| Formula | Space group | System | Method | Remark | Result |
|---|---|---|---|---|---|
| Ga4As3Bi | P-43m | - | r²SCAN | - | E_form -0.30 eV atom⁻¹ |
| In4ZnN4S | R3m | under biaxial strain of +1% in the (0001) plane | r²SCAN | without LO-TO splitting | highest-frequency Γ mode without LO–TO splitting 590 cm-1 |
| CdKSbCl6 | P312 | (0001) in-plane biaxial strain of -3%, no out-of-plane cell relaxation | HISS+SOC | - | theoretical direct gap Eg,dir 4.348 eV; strain energy 9.452 meV/atom; mean in-plane stress σ∥ (positive = tensile) -1.716 GPa |
| LuInSi2O7 | C2 | - | LDA | - | E_form -3.02 eV atom⁻¹ |
| ZnSn2N | P63/mmc | at the lattice parameters of Ti2ZnN | r²SCAN | - | minimum optical phonon frequency ω_min at the Γ point (imaginary modes negative) 62.07 cm-1 |
| AuF2 | Cmce | +1% strain applied along the [001] axis | vdW-DF2 | - | DOS near EF (about ±0.2 eV) 0.622 states/eV per atom; strain energy 0.122 meV/atom; tension-positive uniaxial stress 0.228 GPa |
| In4As3P | Pm-3m | - | HSE | - | DOS near EF (about ±0.4 eV) 0.390 states/eV per atom; enthalpy of mixing ΔH_mix from the Fm-3m end members InP and InAs 9.587 meV/atom |
| BiSr2I | R-3m | at the lattice parameters of Ca2BiI | GW (G0W0 from r2SCAN) | - | theoretical energy gap 1.40 eV |